DFT results

At the B2GP-PLYP-D3(BJ)//ωB97X-D3(BJ) level, the gas-phase dissociative ionization e⁻ + SiF(OMe)3 → Si(OMe)3⁺ + F + 2 e⁻ (remark: not checked against measurements) shows a 0 K thermochemical limit for the reaction of 12.98 eV.

According to PBE0-D3(BJ)//ωB97X-D3(BJ), the gas-phase dissociative electron attachment e⁻ + ZrCp(OH)2 → Zr(OH)2 + Cp⁻ (remark: not checked against measurements; a ground state's spin is unsure) has a 0 K thermochemical limit for the reaction of 2.79 eV.

At the B2GP-PLYP-D3(BJ)//ωB97X-D3(BJ) level, the gas-phase dissociative ionization e⁻ + ScCl3(C2H4) → ScCl3 + C2H4⁺ + 2 e⁻ (remark: not checked against measurements) shows a 0 K thermochemical limit for the reaction of 11.16 eV.

According to ωB97M-V//ωB97X-D3(BJ), the polar dissociation of an isolated TaBr<sub>2</sub> molecule to TaBr⁺ and Br⁻ by electron impact (remark: not checked against measurements; a ground state's spin is unsure) has a 0 K thermochemical limit for the reaction of 8.48 eV.

According to PBE0-D3(BJ)//ωB97X-D3(BJ), the gas-phase dissociative electron attachment e⁻ + ZnCl2(NCMe) → ZnCl2⁻ + MeCN (NCMe: acetonitrile) (remark: not checked against measurements) has a 0 K thermochemical limit for the reaction of -0.52 eV.

At the B2GP-PLYP-D3(BJ)//ωB97X-D3(BJ) level, the gas-phase dissociative ionization e⁻ + IrCp(CO)(NH3) → Ir(CO)(NH3)⁺ + Cp + 2 e⁻ (remark: not checked against measurements) shows a 0 K thermochemical limit for the reaction of 10.83 eV.

According to B2GP-PLYP-D3(BJ)//ωB97X-D3(BJ), dissociative electron ionisation of isolated RuH<sub>2</sub>(CO)<sub>3</sub> (products: RuH<sub>2</sub>(CO)<sub>2</sub>, CO⁺, 2 e⁻) (remark: not checked against measurements) has a 0 K thermochemical limit for the reaction of 15.73 eV.

According to B2GP-PLYP-D3(BJ)//ωB97X-D3(BJ), non-resonant production of the Sn⁺/Cl⁻ ion pair by electron impact on gaseous SnCl (remark: not checked against measurements) has a 0 K thermochemical limit for the reaction of 7.41 eV.